Calculated properties

crystal, case, method, remark, result
amorphous In-Ga oxide (In:Ga = 1:5), metal with a share of the trapped electrons at an O vacancy (charge 0), LAK on r2SCAN geometries, "such values missed their lab check, which had only other elements; a learned potential made the glass", "mean abs(C_Q) of ¹¹⁵In over 4 sites where the atom is In 236 MHz; magnitude of the ¹¹⁵In NQCC C_Q, lowest of 4 In-occupied sites 199 MHz; upper end of the range of ¹¹⁵In C_Q magnitudes at 4 indium sites 260 MHz; standard deviation (1σ) of the magnitude of the ¹¹⁵In quadrupolar coupling constant C_Q over 4 In sites 28 MHz"
amorphous In-Ga oxide (In:Ga = 3:1), nearest metal to an H on metal at interstitial H (charge -1), r2SCAN, "such values missed their lab check, which had only other elements; a learned potential made the glass; some sites aren't minima in HSE06; some sites include a lasting rearrangement of the glass; most sites probably have a lower form", "mean abs(C_Q) of ¹¹⁵In over 13 sites where the atom is In 231 MHz; magnitude of the ¹¹⁵In NQCC C_Q, lowest of 13 In-occupied sites 86 MHz; upper end of the range of ¹¹⁵In C_Q magnitudes at 13 indium sites 534 MHz; standard deviation (1σ) of the magnitude of the ¹¹⁵In quadrupolar coupling constant C_Q over 13 In sites 112 MHz; size of the quadrupole coupling C_Q of ¹¹⁵In (mean over the 4 sites where it's bonded to 4 O and 1 H) 328 MHz; size of the quadrupole coupling C_Q of ¹¹⁵In (mean over the 8 sites where it's bonded to 5 O and 1 H) 186 MHz"
amorphous InGaZnO4 cooled from the melt at 270 K/ps, metal with a share of the trapped electrons at interstitial H (charge -1; with two electrons trapped on metals), LAK on r2SCAN geometries, "such values missed their lab check, which had only other elements; a learned potential made the glass; some sites may ionize in a larger cell; some sites aren't minima in HSE06; some sites include a lasting rearrangement of the glass; most sites are probably less stable than at charge +1", "mean abs(C_Q) of ¹¹⁵In over 35 sites where the atom is In 309 MHz; magnitude of the ¹¹⁵In NQCC C_Q, lowest of 35 In-occupied sites 105 MHz; upper end of the range of ¹¹⁵In C_Q magnitudes at 35 indium sites 545 MHz; standard deviation (1σ) of the magnitude of the ¹¹⁵In quadrupolar coupling constant C_Q over 35 In sites 86 MHz; absolute value of C_Q(¹¹⁵In), averaged over the 15 sites with 3-fold oxygen coordination 348 MHz; absolute value of C_Q(¹¹⁵In), averaged over the 15 sites with 4-fold oxygen coordination 284 MHz"
amorphous In-Ga-Zn oxide (In:Ga:Zn = 2:1:3), metal atom (of those within 4 Å) whose 1s level changes most at interstitial H (charge +1), HSE06 on r2SCAN geometries, "such values missed their lab check, which had only other elements; a learned potential made the glass", "mean abs(C_Q) of ¹¹⁵In over 4 sites where the atom is In 201 MHz; magnitude of the ¹¹⁵In NQCC C_Q, lowest of 4 In-occupied sites 37 MHz; upper end of the range of ¹¹⁵In C_Q magnitudes at 4 indium sites 307 MHz; standard deviation (1σ) of the magnitude of the ¹¹⁵In quadrupolar coupling constant C_Q over 4 In sites 121 MHz"